When Ca2SiGeO6 (Fm-3m) is calculated with HSE, the calculated bandgap energy is 4.07 eV.
We ran HSEsol on Co4Al3Ge (Pmmm) and found that its DOS near E_F (about ±0.4 eV) is 0.257 states/eV per atom, its near-E_F spin polarization is 16.84 % and its largest on-site spin moment is 0.881 μ_B.
When Lu3InC6N12 (R3) is calculated with HSE, the arithmetic mean of the Voigt and Reuss shear moduli is 28.48 GPa, the VRH-averaged elastic modulus E is 76.75 GPa, the max. Γ phonon freq. (computed cell) is 2306 cm^-1, the mixing enthalpy with respect to R-3c Lu2C3N6 and R-3c In2C3N6 is 4.889 meV per atom, the ν_H is 0.347 and the isotropic aggregate V_P is 5.266 km/s.
When Sn2Sb2Te5 (Cm) is calculated with r²SCAN, the mean Te–neighbor distance (4 nearest neighbors) is 3.084 Å.
We ran LDA on NbRhCo4 (F-43m) and found that its DOS near E_F (about ±0.2 eV) is 1.683 states/eV per atom, its near-E_F spin polarization is -61.36 % and its largest on-site spin moment is 1.335 μ_B.
When rock-salt ZrN (Fm-3m) (-0.8% biaxial strain in the (110) plane) is calculated with HSE, the DOS near E_F (about ±0.2 eV) is 0.283 states/eV per atom and the average Fermi velocity is 11.72 10⁵ m/s.
When InGa2AlP4 (Cm) is calculated with r²SCAN, the ΔE_f is -0.52 eV per atom.
When BaZnGa3 (I-4m2) is calculated with GGA-PBEsol, the DOS near E_F (about ±0.2 eV) is 0.341 states/eV per atom, the arithmetic mean of the Voigt and Reuss shear moduli is 35.13 GPa, the VRH-averaged elastic modulus E is 87.01 GPa, the second-order elastic constant C11 is 95.17 GPa, the second-order elastic constant C12 is 26.19 GPa and the second-order elastic constant C13 is 42.19 GPa.
We ran GGA-PBEsol on Mg2Zn3STe4 (R3m) (remark: without LO-TO splitting) and found that its maximum zone-center phonon frequency (no LO-TO splitting) is 313 cm^-1.
When Sr2PBr (I4_1/amd) is calculated with optB88-vdW, the electron band mass is 0.21 mₑ.
When Ga8NP7 (P-4m2) (on the lattice of Al8NP7) is calculated with TASK, the calculated minimum direct band gap is 1.491 eV.
When Sr2Ir2InSi (P4mm) is calculated with GGA-PBEsol, the second-order elastic constant C33 is 53.88 GPa, the second-order elastic constant C44 is 27.81 GPa, the isotropically averaged Drude plasma energy is 3.114 eV, the ω_p (basal plane) is 3.054 eV, the c-axis Drude plasma frequency is 3.229 eV and the direction-averaged ρλ is 22.15 10⁻¹⁶ Ω m².
We ran GGA-PBEsol on Cs4RbCuO2Se (P4/mmm) and found that its arithmetic mean of the Voigt and Reuss shear moduli is 7.80 GPa, its VRH-averaged elastic modulus E is 20.92 GPa, its second-order elastic constant C11 is 38.01 GPa, its second-order elastic constant C12 is 9.71 GPa and its second-order elastic constant C13 is 14.40 GPa.
When Cr7Ge (Pm-3) (+1% biaxial strain in the (001) plane) is calculated with HISS, the DOS near E_F (about ±0.2 eV) is 0.476 states/eV per atom, the total energy per atom referenced to zero strain is 4.532 meV per atom and the average in-plane stress (tensile positive) is 6.354 GPa.
When KNaIn2I3Br (Pm) is calculated with PET-OMAD-S (machine-learned potential), the ΔE_f is -1.03 eV per atom.
We ran GGA-PBEsol on HfTaAl (Ima2) and found that its isotropic aggregate V_P is 4.630 km/s, its v_t (polycrystal) is 2.551 km/s and its Debye temperature from elastic constants is 322.0 K.
We ran r²SCAN on Ba4BiAs3O10 (P1) and found that its lowest optical phonon frequency at Γ (imaginary shown as negative) is 41.47 cm^-1, its orientationally averaged electronic relative permittivity ε_r,∞ is 4.069 and its static refractive index n(0) averaged over directions is 2.017.
When Ca2Pd4SiGeAs2 (Amm2) is calculated with GGA-PBEsol, the isotropic aggregate V_P is 4.568 km/s, the v_t (polycrystal) is 2.109 km/s and the Debye temperature from elastic constants is 269.7 K.
We ran PET-OMat-S (machine-learned potential) on CaCuSb (P6_3/mmc) (on the lattice of CaCuAs) and found that its lowest optical phonon frequency at Γ (imaginary shown as negative) is -44.25 cm^-1.
We ran LDA on LaNiGa (C2/m) (remark: doubtful: it includes the strain energy of another functional's geometry) and found that its ΔE_f is -0.52 eV per atom.
When NbAlN2 (I4_1/amd) is calculated with SG4, the volume is 9.5 Å³/atom.
We ran SevenNet-0 (machine-learned potential) on Si6CSn2Ge3 (C2) (-0.8% biaxial strain in the (001) plane) and found that its total energy per atom referenced to zero strain is 0.868 meV per atom and its average in-plane stress (tensile positive) is -0.832 GPa.
We ran HSE06+D3(BJ) on As2Sb2S3Te3 (R-3m) and found that its volume is 23.9 Å³/atom.
When Zr4NiCu (I422) is calculated with MS-PBEl, the ΔE_f is -0.23 eV per atom.